Relaxed structures from a DFT study of an Al vacancy near the interface of Si3N4 on the polar faces of Al0.25Ga0.75N

They can include metastable forms and reference structures, such as a clean host or a free molecule. Learned potentials proposed many of the starting structures, and made any amorphous part.

A periodic cell (Al19Ga55H21N146Si50, charge -3), relaxed in r2SCAN:
291
Lattice="11.4786 0 0 -0.4415 11.4701 0 -0.3003 -0.2072 23.7841" pbc="T T T"
H 7.291 10.317 0.003
N 10.199 1.212 0.468
N 0.044 6.648 0.512
N 7 1.998 0.743
N 9.183 4.421 0.672
N 1.641 0.446 0.841
N 3.841 2.732 0.829
N 0.759 3.544 0.831
N 6.104 5.037 0.758
N 3.126 5.822 0.833
N 10.554 9.694 0.773
N 4.296 11.059 0.822
N 8.31 7.381 0.904
N 2.134 8.924 0.911
N 5.207 8.09 0.993
N 7.477 10.434 0.986
Ga 8.747 2.514 1.246
Ga 10.161 7.882 1.331
Al 9.263 10.972 1.325
Ga 6.547 0.293 1.401
Ga 3.339 0.907 1.421
Al 0.424 1.691 1.354
Ga 5.696 3.196 1.393
Ga 10.97 4.904 1.414
Ga 7.846 5.588 1.447
Al 4.755 6.285 1.431
Ga 1.809 7.055 1.421
Al 0.827 10.227 1.435
Ga 2.6 4.147 1.451
Ga 6.992 8.644 1.531
Ga 3.827 9.344 1.744
N 8.802 2.538 3.242
N 0.719 10.251 3.245
N 9.193 10.965 3.224
N 6.585 0.273 3.335
N 0.359 1.814 3.253
N 5.678 3.328 3.345
N 10.938 4.861 3.313
N 4.841 6.314 3.343
N 1.713 6.91 3.284
N 10.122 7.857 3.276
N 3.481 0.994 3.352
N 2.604 4.051 3.389
N 7.831 5.556 3.365
N 7.03 8.609 3.43
N 4.11 9.406 3.628
Ga 1.667 0.437 3.905
Ga 10.118 1.25 3.918
Ga 7.031 2.05 3.925
Ga 0.81 3.564 3.942
Ga 9.213 4.301 3.947
Al 3.028 5.849 3.92
Ga 10.589 9.673 3.912
Ga 7.462 10.448 3.948
Ga 3.903 2.771 3.973
Al 6.095 5.061 3.963
Ga 0.028 6.66 3.97
Ga 8.389 7.347 3.97
Al 5.324 8.036 3.965
Ga 4.403 11.279 3.966
Al 3.769 9.352 5.642
N 3.001 5.848 5.846
N 5.21 8.101 5.845
N 1.681 0.497 5.878
N 10.092 1.242 5.884
N 6.987 1.969 5.895
N 3.896 2.765 5.92
N 0.773 3.568 5.913
N 9.246 4.308 5.904
N 6.108 5.047 5.852
N -0.042 6.571 5.936
N 8.338 7.367 5.911
N 10.509 9.665 5.874
N 7.407 10.465 5.902
N 4.357 11.167 5.931
N 2.162 8.873 6.273
Al 6.527 0.211 6.498
Ga 3.437 0.966 6.528
Ga 0.382 1.759 6.542
Ga 8.76 2.508 6.504
Ga 5.665 3.268 6.522
Ga 2.568 4.069 6.513
Al 10.981 4.827 6.509
Ga 7.87 5.571 6.49
Ga 4.759 6.336 6.5
Al 1.718 7.117 6.471
Ga 10.123 7.889 6.522
Ga 6.958 8.654 6.476
Ga 0.827 10.162 6.49
Ga 9.202 10.924 6.524
N 6.545 0.236 8.4
N 10.975 4.795 8.417
N 7.822 5.562 8.436
N 1.699 7.023 8.382
N 6.959 8.628 8.422
N 3.399 1.033 8.495
N 0.405 1.723 8.53
N 8.752 2.512 8.453
N 5.627 3.288 8.491
N 2.607 4.014 8.485
N 4.826 6.303 8.459
N 10.106 7.92 8.478
N 0.785 10.251 8.508
N 9.189 10.928 8.489
Ga 2.105 8.862 8.84
N 3.949 9.34 8.906
Ga 9.193 4.319 9.024
Al 6.102 5.037 9.048
Ga -0.048 6.603 9.036
Ga 8.321 7.371 9.014
Al 5.264 8.055 9.008
Ga 4.312 11.209 8.992
Ga 10.082 1.243 9.098
Ga 6.98 2.005 9.082
Al 3.888 2.771 9.093
Ga 0.834 3.534 9.122
Ga 3.019 5.822 9.097
Ga 7.411 10.41 9.066
Al 1.706 0.469 9.159
Ga 10.549 9.711 9.183
N 6.126 5.004 10.944
N 8.343 7.391 10.931
N 5.264 8.035 10.915
Al 3.877 9.318 10.906
N 3.895 2.793 11.003
N 9.189 4.316 10.956
N -0.029 6.644 10.963
N 2.092 8.811 11.001
N 7.416 10.41 11.036
N 4.268 11.173 10.961
N 1.694 0.48 11.109
N 10.065 1.302 11.052
N 7.041 1.985 11.062
N 0.813 3.508 11.134
N 2.968 5.859 11.052
N 10.544 9.769 11.218
Ga 10.962 4.877 11.524
Ga 6.455 0.166 11.585
Al 0.349 1.719 11.648
Al 8.781 2.583 11.574
Ga 5.671 3.239 11.62
Ga 7.854 5.63 11.577
Ga 4.782 6.291 11.59
Ga 10.097 7.913 11.603
Ga 6.966 8.598 11.589
Ga 3.486 0.997 11.703
Al 1.672 7.114 11.663
Ga 9.12 11.024 11.734
Ga 2.598 4.084 11.779
Ga 0.964 10.109 11.842
H 0.212 1.539 13.229
H 3.842 1.175 13.312
N 6.086 -0.033 13.413
N 8.929 2.938 13.389
N 10.785 5.196 13.459
N 8.076 5.768 13.498
N 5.046 6.067 13.476
N 9.985 7.817 13.504
N 6.968 8.277 13.479
N 1.388 7.146 13.555
N 4.045 8.569 13.641
N 5.568 3.126 13.724
N 2.949 4.259 13.666
H 4.244 9.574 13.7
N 9.003 -0.01 13.804
N 1.587 9.821 13.827
H -0.019 4.533 13.868
Si 9.141 4.56 13.931
H 6.54 3.366 13.95
Si 8.386 7.413 14.01
Si -0.214 6.843 14.111
Si 5.46 7.605 14.066
Si 4.559 4.632 14.214
H 0.431 2.647 14.285
Si 2.416 8.33 14.31
H 9.306 10.962 14.342
Si 5.544 1.305 14.401
Si 6.936 11.166 14.484
Si 8.808 1.707 14.562
N 0.542 3.374 15.008
N 7.225 1.368 15.131
Si 2.165 3.884 15.122
Si 0.896 10.584 15.11
N 1.51 0.793 15.377
N 10.664 10.632 15.537
N 9.19 4.312 15.602
N 3.352 2.718 15.716
N 8.462 7.85 15.724
N 4.636 0.441 15.771
N 10.075 1.823 15.765
N 5.695 7.613 15.792
N 6.579 10.161 15.797
N -0.389 6.782 15.872
Si 10.603 3.444 16.022
N 4.701 4.809 15.953
N 2.775 8.01 16.05
Si -0.116 0.795 16.128
Si 3.008 1.155 16.147
H 9.046 5.113 16.202
N 1.944 5.23 16.258
Si 7.025 8.57 16.303
Si 4.525 3.321 16.84
Si 9.803 7.577 16.751
Si 4.36 7.911 16.754
N 1.282 10.025 16.766
Si 5.251 10.844 16.771
H 6.394 2.029 16.91
Si 0.494 5.743 17.003
Si 3.441 5.376 17.061
Si -0.369 10.194 17.157
N 4.235 9.559 17.393
N 11.06 4.197 17.463
Si 2.496 9.14 17.454
N 5.684 2.343 17.579
H 6.81 6.039 17.687
N 2.589 1.331 17.799
N 10.297 8.911 17.798
N -0.16 0.312 17.861
N 9.395 6.427 17.946
N 6.841 0.108 18.035
N 4.056 6.678 17.964
N 7.083 8.759 18.02
N 3.487 3.982 18.061
H 2.044 0.59 18.211
N 0.602 6.735 18.443
H 8.737 2.126 18.5
Si 7.922 5.986 18.647
Si 7.36 10.351 18.741
Si 2.665 2.713 18.802
Si 10.052 3.878 18.902
Si 5.905 1.263 19.011
N 9.632 2.197 18.98
N 8.345 4.419 19.189
Si 10.565 6.503 19.229
N 2.099 8.837 19.199
Si 10.355 0.679 19.284
N 8.968 10.666 19.364
Si 10.101 9.29 19.499
Si 6.493 8.12 19.581
Si 4.27 6.266 19.68
N 4.968 -0.071 19.821
N 1.285 3.015 19.815
Si 1.599 7.256 19.799
N 10.921 4.965 19.924
N 3.802 2.288 19.995
N 5.421 4.891 20.011
N 2.558 5.846 20.128
N 7.491 6.852 20.1
N 4.886 7.914 20.134
N 6.395 2.468 20.223
N 9.892 7.765 20.168
N 6.626 9.751 20.18
Si 7.107 4.037 20.296
N 2.136 0.309 20.379
Si 1.711 10.052 20.447
Si 1.114 4.642 20.469
N -0.038 9.886 20.451
Si 4.891 3.36 20.612
Si 3.77 0.726 20.678
Si 4.77 9.734 20.675
Si 1.121 1.591 20.918
N 10.981 0.93 20.999
H -0.396 10.7 20.968
Si 8.691 7.363 21.323
N 0.698 7.36 21.399
H 0.164 8.228 21.366
N 3.128 9.869 21.542
Si 7.25 10.092 21.78
N 8.362 0.281 22.018
N 7.349 4.318 22.026
N 0.763 4.83 22.17
N 9.543 6.024 22.197
N 8.199 8.743 22.156
N 4.517 3.639 22.262
N 5.517 10.142 22.271
H 7.568 0.816 22.393
N 4.068 0.926 22.353
Si 9.805 1.256 22.396
N 1.675 2.314 22.382
N 10.108 3.036 22.369
H 5.471 6.135 22.38
Si -0.162 6.247 22.514
Si 8.96 4.404 22.691
Si 5.766 4.75 22.801
Si 3.426 2.413 22.906
Si 0.374 3.358 22.904
Si 4.032 10.804 22.86
H 10.183 9.453 23.536
H 7.957 7.316 23.677
H 2.01 8.723 23.688
H 4.855 8.015 23.764

A periodic cell (Al19Ga55H21N146Si50, charge +3), relaxed in HSE06:
291
Lattice="11.4786 0 0 -0.4415 11.4701 0 -0.3003 -0.2072 23.7841" pbc="T T T"
H 7.335 10.241 0.034
N 10.186 1.216 0.474
N 0.03 6.641 0.531
N 9.17 4.422 0.679
N 6.988 2.008 0.849
N 3.823 2.737 0.829
N 0.744 3.54 0.834
N 6.082 5.048 0.773
N 2.104 8.903 0.807
N 10.551 9.69 0.807
N 4.299 11.085 0.786
N 8.294 7.389 0.936
N 5.25 8.047 0.92
N 1.616 0.433 0.969
N 3.108 5.824 1.014
N 7.471 10.414 1.021
Ga 8.759 2.518 1.215
Ga 6.56 0.282 1.339
Al 0.385 1.705 1.336
Ga 10.137 7.866 1.317
Al 9.255 10.983 1.3
Ga 3.338 0.928 1.358
Ga 5.671 3.224 1.379
Ga 2.561 4.11 1.444
Ga 10.947 4.893 1.38
Ga 7.831 5.583 1.431
Ga 1.767 7.056 1.359
Ga 3.874 9.297 1.423
Al 0.822 10.193 1.387
Al 4.772 6.286 1.47
Ga 6.979 8.631 1.574
N 8.788 2.533 3.248
N 9.226 10.952 3.229
N 0.346 1.776 3.265
N 10.959 4.859 3.302
N 1.719 7.121 3.345
N 10.096 7.852 3.29
N 0.844 10.094 3.292
N 6.53 0.215 3.388
N 3.474 0.98 3.389
N 5.65 3.355 3.364
N 2.569 4.069 3.409
N 7.818 5.562 3.368
N 4.828 6.391 3.431
N 3.868 9.33 3.397
N 6.926 8.63 3.503
Ga 4.322 11.136 3.636
Ga 1.65 0.447 3.855
Ga 10.089 1.259 3.913
Ga 6.998 2.053 3.868
Ga 0.792 3.54 3.943
Ga 9.203 4.306 3.927
Al 3.028 5.859 3.889
Ga 10.549 9.65 3.914
Ga 7.479 10.441 3.94
Ga 3.898 2.791 3.957
Al 6.086 5.092 3.979
Ga -0.032 6.619 3.985
Ga 8.338 7.345 3.961
Al 5.181 8.148 4.046
Al 2.086 8.858 4.018
N 3.004 5.871 5.843
N 1.996 8.805 5.829
N 1.652 0.461 5.861
N 10.076 1.24 5.881
N 6.992 1.993 5.873
N 3.902 2.776 5.916
N 0.776 3.544 5.913
N 9.249 4.317 5.889
N 6.099 5.079 5.873
N -0.041 6.527 5.942
N 8.356 7.352 5.907
N 10.525 9.655 5.871
N 7.477 10.456 5.907
N 5.171 8.261 6.051
Ga 0.33 1.761 6.548
Ga 8.797 2.554 6.504
Ga 5.675 3.284 6.539
Ga 2.54 4.117 6.514
Al 10.98 4.801 6.514
Ga 7.882 5.562 6.504
Al 1.709 7.136 6.457
Ga 10.157 7.869 6.519
Ga 7.13 8.662 6.543
Ga 0.865 10.097 6.507
Ga 9.292 10.922 6.542
Al 6.936 0.33 6.62
Ga 3.151 1.23 6.639
Ga 4.74 6.301 6.562
N 4.597 9.359 6.704
N 4.426 9.309 7.95
N 6.584 0.223 8.41
N 8.77 2.49 8.443
N 11.004 4.76 8.412
N 7.846 5.535 8.437
N 1.754 7.074 8.377
N 3.431 0.981 8.489
N 0.432 1.685 8.514
N 5.647 3.262 8.485
N 2.622 3.993 8.473
N 4.845 6.255 8.49
N 10.15 7.9 8.47
N 7.044 8.604 8.456
N 0.849 10.183 8.509
N 9.224 10.919 8.489
Ga 9.217 4.294 9.046
Ga -0.046 6.546 9.032
Ga 8.388 7.315 9.04
Al 5.377 7.954 9.021
Ga 4.362 11.163 8.978
Ga 10.101 1.234 9.13
Ga 7.009 2.026 9.127
Al 3.921 2.777 9.126
Ga 0.853 3.498 9.148
Al 6.141 4.993 9.076
Ga 3.033 5.791 9.124
Ga 7.476 10.384 9.131
Al 1.699 0.428 9.189
Ga 1.841 8.751 9.219
Ga 10.53 9.689 9.217
N -0.002 6.621 10.948
N 8.359 7.36 10.931
N 5.22 8.07 10.866
N 4.282 10.994 10.892
N 3.915 2.738 11
N 9.207 4.296 10.956
N 6.142 4.974 10.955
N 2.976 5.817 11.049
N 1.687 0.427 11.076
N 10.075 1.281 11.057
N 7.045 1.964 11.064
N 0.83 3.477 11.131
N 2.18 8.784 11.076
N 7.444 10.398 11.057
N 10.563 9.742 11.217
Ga 6.47 0.15 11.592
Al 8.799 2.568 11.6
Ga 10.976 4.844 11.557
Ga 7.874 5.6 11.61
Ga 4.794 6.243 11.574
Ga 10.112 7.88 11.629
Ga 7.002 8.576 11.576
Al 3.944 9.235 11.589
Ga 3.476 0.932 11.678
Al 0.359 1.692 11.664
Ga 5.676 3.209 11.671
Al 1.676 7.022 11.717
Ga 2.609 4.029 11.812
Ga 9.14 11.023 11.809
Ga 0.934 10.117 11.926
H 3.666 1.012 13.242
H 0.253 1.456 13.232
N 6.09 0.024 13.411
N 8.949 2.938 13.392
N 6.976 8.262 13.443
N 10.802 5.189 13.467
N 8.081 5.758 13.508
N 5.014 6.096 13.456
N 9.991 7.803 13.504
N 4.057 8.682 13.525
N 1.387 7.154 13.556
N 5.573 3.127 13.736
N 2.95 4.277 13.666
N 9.032 -0.015 13.804
N 1.57 9.83 13.81
H -0.018 4.523 13.905
H 4.262 9.613 13.923
H 6.542 3.385 13.957
Si 9.156 4.557 13.953
Si 8.394 7.402 14.024
Si -0.219 6.832 14.139
Si 5.488 7.606 14.051
Si 4.548 4.649 14.234
H 0.459 2.636 14.333
Si 2.383 8.343 14.324
H 9.326 10.969 14.377
Si 5.631 1.348 14.482
Si 6.958 11.177 14.482
Si 8.855 1.719 14.58
N 0.555 3.391 15.017
N 7.276 1.372 15.144
Si 2.174 3.906 15.143
Si 0.9 10.608 15.117
N 1.536 0.808 15.381
N 10.676 10.656 15.527
N 9.202 4.306 15.614
N 3.378 2.749 15.709
N 8.458 7.855 15.718
N 4.667 0.48 15.766
N 10.11 1.836 15.769
N 5.685 7.659 15.753
N 6.584 10.177 15.783
N -0.393 6.787 15.877
Si 10.621 3.457 16.046
N 4.701 4.844 15.955
N 2.813 8.055 15.998
Si -0.087 0.809 16.145
Si 3.03 1.19 16.152
H 9.028 5.091 16.227
N 1.943 5.261 16.257
Si 7.031 8.591 16.302
N 1.28 10.015 16.741
Si 9.799 7.583 16.76
Si 4.371 7.938 16.752
Si 5.271 10.871 16.783
H 6.422 2.07 16.947
Si 4.534 3.354 16.855
Si 0.487 5.753 17.021
Si 3.434 5.405 17.065
Si -0.37 10.197 17.151
N 4.239 9.585 17.377
N 11.069 4.22 17.481
Si 2.508 9.171 17.453
N 5.687 2.368 17.59
H 6.802 6.06 17.711
N 2.596 1.366 17.795
N 10.291 8.918 17.791
N -0.141 0.314 17.861
N 6.837 0.127 18.033
N 9.395 6.435 17.952
N 4.047 6.716 17.956
N 7.072 8.777 18.012
N 3.493 4.016 18.067
H 2.032 0.632 18.195
N 0.597 6.757 18.447
H 8.738 2.156 18.533
Si 7.924 6.003 18.664
Si 7.363 10.37 18.735
Si 2.668 2.743 18.804
Si 10.059 3.901 18.92
Si 5.905 1.287 19.018
N 9.649 2.218 18.978
N 8.353 4.44 19.214
Si 10.56 6.526 19.237
N 2.107 8.859 19.187
Si 10.36 0.692 19.27
N 8.971 10.682 19.353
Si 10.101 9.308 19.49
Si 6.492 8.135 19.574
Si 4.265 6.294 19.679
N 4.977 -0.051 19.825
N 1.292 3.044 19.828
Si 1.598 7.279 19.789
N 10.927 4.993 19.945
N 3.798 2.313 20.002
N 5.418 4.922 20.042
N 2.557 5.874 20.13
N 7.489 6.875 20.113
N 4.885 7.941 20.127
N 6.39 2.494 20.237
N 9.887 7.789 20.179
N 6.631 9.765 20.176
Si 7.098 4.066 20.299
N 2.134 0.331 20.365
N -0.033 9.902 20.439
Si 1.709 10.076 20.423
Si 1.125 4.674 20.467
Si 4.889 3.383 20.616
Si 3.764 0.747 20.659
Si 4.778 9.748 20.654
Si 1.123 1.613 20.903
N 10.984 0.949 20.998
H -0.391 10.711 20.957
Si 8.68 7.393 21.326
H 0.143 8.239 21.349
N 0.691 7.381 21.405
N 3.132 9.898 21.527
Si 7.255 10.107 21.769
N 8.365 0.293 22.011
N 7.336 4.337 22.044
H 7.545 0.877 22.195
N 0.773 4.845 22.188
N 9.534 6.047 22.223
N 8.188 8.758 22.2
N 4.053 0.952 22.348
Si 9.803 1.272 22.349
N 4.505 3.662 22.278
N 5.526 10.161 22.269
N 1.657 2.309 22.4
N 10.097 3.049 22.386
H 5.454 6.17 22.406
Si -0.178 6.252 22.478
Si 8.949 4.424 22.68
Si 5.755 4.776 22.785
Si 4.041 10.835 22.791
Si 3.409 2.438 22.877
Si 0.358 3.366 22.886
H 1.86 8.669 23.57
H 10.18 9.455 23.569
H 7.93 7.366 23.711
H 5.01 7.872 23.684

A periodic cell (Al19Ga55H21N146Si50, charge +3), relaxed in HSE06:
291
Lattice="11.4786 0 0 -0.4415 11.4701 0 -0.3003 -0.2072 23.7841" pbc="T T T"
H 7.264 10.391 0.024
N 10.203 1.2 0.475
N 0.034 6.617 0.529
N 9.174 4.395 0.676
N 3.832 2.697 0.842
N 0.748 3.513 0.835
N 6.096 5.007 0.759
N 2.1 8.882 0.812
N 10.553 9.675 0.811
N 4.305 11.076 0.773
N 6.991 1.964 0.853
N 8.318 7.354 0.914
N 1.649 0.413 0.981
N 3.089 5.778 0.984
N 5.241 8.034 1.014
N 7.468 10.44 1.013
Ga 8.756 2.486 1.221
Al 0.408 1.674 1.343
Ga 1.771 7.032 1.348
Ga 10.159 7.847 1.314
Al 9.261 10.978 1.296
Ga 6.516 0.266 1.439
Ga 3.372 0.884 1.445
Ga 5.679 3.179 1.382
Ga 2.563 4.059 1.447
Ga 10.95 4.863 1.379
Ga 7.84 5.552 1.424
Al 4.761 6.203 1.397
Ga 3.837 9.359 1.448
Al 0.824 10.183 1.401
Ga 7.053 8.648 1.488
N 9.229 10.931 3.227
N 0.365 1.74 3.271
N 8.792 2.504 3.252
N 10.962 4.831 3.302
N 1.727 7.082 3.338
N 10.105 7.831 3.288
N 0.853 10.064 3.303
N 6.506 0.176 3.415
N 3.519 0.901 3.435
N 5.654 3.306 3.363
N 2.578 4.017 3.409
N 7.823 5.538 3.363
N 4.821 6.29 3.371
N 3.872 9.296 3.413
Al 5.209 8.061 3.523
N 6.957 8.61 3.458
Ga 1.683 0.419 3.897
Ga 10.105 1.24 3.92
Ga 7.002 2.005 3.889
Ga 0.795 3.503 3.944
Ga 9.208 4.273 3.931
Al 6.101 5.029 3.95
Al 3.014 5.802 3.864
Ga 8.351 7.318 3.941
Ga 10.554 9.639 3.917
Ga 7.475 10.448 3.937
Ga 3.905 2.721 3.984
Ga -0.029 6.59 3.979
Al 2.093 8.819 4.025
Ga 4.344 11.061 4.063
N 6.114 5.031 5.848
N 2.979 5.816 5.821
N 1.984 8.783 5.833
N 1.696 0.442 5.895
N 10.106 1.25 5.883
N 7 1.959 5.886
N 3.904 2.708 5.943
N 0.763 3.525 5.911
N 9.239 4.303 5.892
N -0.043 6.51 5.938
N 8.348 7.348 5.891
N 10.504 9.658 5.876
N 7.46 10.493 5.907
N 4.415 11.007 6.145
Ga 8.78 2.515 6.509
Ga 5.679 3.203 6.54
Ga 2.527 3.995 6.515
Al 10.974 4.781 6.515
Ga 7.888 5.551 6.505
Al 1.707 7.121 6.461
Ga 10.19 7.867 6.516
Ga 0.86 10.099 6.506
Ga 9.282 10.966 6.544
Al 6.66 0.263 6.573
Ga 3.393 0.959 6.618
Ga 0.39 1.727 6.557
Ga 4.664 5.963 6.591
Ga 7.35 8.766 6.592
N 4.524 9.749 6.736
N 4.344 9.619 7.974
N 6.591 0.284 8.449
N 8.773 2.525 8.448
N 10.997 4.785 8.413
N 7.837 5.567 8.429
N 4.83 6.346 8.426
N 1.736 7.108 8.376
N 7.011 8.646 8.428
N 0.422 1.711 8.527
N 5.635 3.314 8.487
N 2.613 4.04 8.474
N 10.127 7.923 8.464
N 0.835 10.216 8.514
N 9.215 10.943 8.491
N 3.401 1.058 8.55
Al 5.307 8.086 8.949
Ga 9.213 4.317 9.044
Ga -0.064 6.571 9.032
Ga 8.365 7.34 9.044
Ga 10.096 1.264 9.131
Ga 7.015 2.063 9.126
Al 3.896 2.811 9.129
Al 6.139 5.041 9.074
Ga 2.994 5.83 9.126
Ga 7.453 10.469 9.137
Ga 4.349 11.317 9.08
Al 1.703 0.474 9.199
Ga 0.844 3.519 9.151
Ga 1.826 8.791 9.22
Ga 10.521 9.721 9.216
N 5.193 8.125 10.815
N 6.127 5.026 10.943
N -0.013 6.653 10.944
N 8.343 7.396 10.926
N 3.908 2.785 11.011
N 9.196 4.331 10.955
N 2.969 5.857 11.041
N 4.27 11.055 10.967
N 1.679 0.46 11.098
N 10.064 1.31 11.06
N 7.038 2.01 11.073
N 0.823 3.509 11.133
N 2.171 8.818 11.075
N 7.432 10.431 11.062
N 10.553 9.77 11.218
Ga 6.47 0.196 11.616
Al 8.791 2.599 11.602
Ga 10.967 4.874 11.555
Ga 7.864 5.633 11.608
Ga 4.783 6.294 11.561
Ga 10.101 7.913 11.627
Ga 6.98 8.612 11.563
Al 3.93 9.282 11.593
Ga 3.46 0.986 11.718
Al 0.347 1.722 11.67
Ga 5.667 3.25 11.67
Al 1.665 7.06 11.713
Ga 2.603 4.064 11.814
Ga 9.132 11.052 11.812
Ga 0.926 10.152 11.928
H 0.232 1.491 13.238
H 3.661 1.094 13.282
N 6.091 0.047 13.43
N 8.948 2.961 13.394
N 5.005 6.122 13.445
N 6.967 8.279 13.43
N 10.797 5.211 13.464
N 8.075 5.777 13.504
N 9.984 7.822 13.501
N 4.054 8.703 13.522
N 1.382 7.174 13.552
N 5.576 3.157 13.737
N 2.948 4.301 13.666
N 9.028 0.009 13.81
N 1.57 9.847 13.81
H -0.021 4.543 13.9
H 4.261 9.634 13.921
H 6.544 3.414 13.96
Si 9.153 4.578 13.952
Si 8.387 7.422 14.018
Si 5.483 7.628 14.048
Si -0.223 6.85 14.135
Si 4.547 4.672 14.229
H 0.456 2.652 14.323
Si 2.381 8.359 14.323
H 9.323 10.992 14.379
Si 5.626 1.373 14.489
Si 6.958 11.204 14.497
Si 8.853 1.743 14.583
N 0.554 3.407 15.008
Si 2.174 3.919 15.139
Si 0.897 10.619 15.118
N 7.275 1.399 15.156
N 1.531 0.819 15.381
N 10.673 10.665 15.528
N 9.205 4.324 15.611
N 3.378 2.758 15.703
N 5.683 7.671 15.748
N 8.455 7.867 15.713
N 4.666 0.491 15.772
N 10.111 1.849 15.77
N 6.584 10.189 15.785
N -0.394 6.798 15.873
Si 10.623 3.469 16.039
N 4.7 4.855 15.951
N 2.812 8.062 15.996
Si -0.091 0.817 16.147
Si 3.027 1.199 16.148
H 9.033 5.103 16.232
N 1.942 5.27 16.256
Si 7.03 8.603 16.3
N 1.278 10.022 16.742
Si 9.796 7.59 16.756
Si 4.371 7.943 16.751
Si 5.268 10.878 16.786
H 6.427 2.081 16.949
Si 4.536 3.361 16.851
Si 0.487 5.76 17.016
Si 3.433 5.41 17.064
Si -0.373 10.202 17.15
N 4.237 9.589 17.376
N 11.071 4.224 17.477
Si 2.506 9.175 17.452
N 5.688 2.374 17.59
H 6.802 6.055 17.701
N 2.59 1.371 17.789
N 10.29 8.921 17.79
N -0.143 0.317 17.861
N 9.395 6.436 17.944
N 6.839 0.129 18.036
N 4.048 6.719 17.954
N 7.072 8.778 18.01
N 3.494 4.02 18.064
H 2.028 0.635 18.188
N 0.597 6.759 18.444
H 8.741 2.153 18.537
Si 7.925 5.997 18.653
Si 7.364 10.37 18.738
Si 2.673 2.742 18.799
Si 10.062 3.897 18.915
Si 5.9 1.286 19.017
N 9.652 2.216 18.981
N 8.355 4.436 19.205
Si 10.562 6.522 19.23
N 2.109 8.854 19.185
Si 10.362 0.689 19.273
N 8.973 10.679 19.356
Si 10.104 9.304 19.491
Si 6.496 8.128 19.57
Si 4.266 6.288 19.677
N 4.982 -0.065 19.823
N 1.303 3.037 19.832
Si 1.599 7.274 19.787
N 10.931 4.989 19.941
N 3.815 2.298 19.98
N 5.418 4.913 20.049
N 2.558 5.87 20.128
N 7.491 6.864 20.104
N 4.89 7.932 20.125
N 6.396 2.487 20.236
N 9.889 7.782 20.175
N 6.639 9.755 20.178
Si 7.101 4.058 20.291
N 2.139 0.322 20.36
N -0.029 9.892 20.443
Si 1.714 10.067 20.425
Si 1.129 4.667 20.466
Si 4.892 3.369 20.617
Si 3.77 0.736 20.651
Si 4.781 9.735 20.654
Si 1.13 1.602 20.902
N 10.99 0.939 20.997
H -0.386 10.704 20.959
Si 8.683 7.375 21.319
N 0.692 7.369 21.405
H 0.143 8.227 21.352
N 3.137 9.885 21.527
Si 7.262 10.08 21.773
N 8.375 0.267 22.024
N 7.344 4.323 22.036
N 0.775 4.828 22.186
N 9.537 6.028 22.217
N 8.189 8.728 22.203
H 7.558 0.839 22.253
N 4.067 0.939 22.335
N 4.503 3.639 22.279
N 5.532 10.136 22.273
Si 9.812 1.253 22.354
N 1.664 2.29 22.402
N 10.104 3.031 22.384
H 5.451 6.149 22.425
Si -0.175 6.234 22.473
Si 8.957 4.402 22.676
Si 5.763 4.745 22.771
Si 4.05 10.827 22.789
Si 3.414 2.405 22.892
Si 0.365 3.347 22.886
H 1.861 8.664 23.574
H 10.192 9.443 23.573
H 7.98 7.31 23.684
H 4.973 7.882 23.773
